First-principles data

Within r2SCAN, tetragonal MgRh2PtB in P4/mmm, #123 is found to have a width of hyperbolic range of 0.00 eV and a mean interband ε2 from 800 to 2500 nm of 22. Within r2SCAN, orthorhombic KHf2N3 in Cmcm, #63 is found to have a formation energy of -1.5 eV/atom.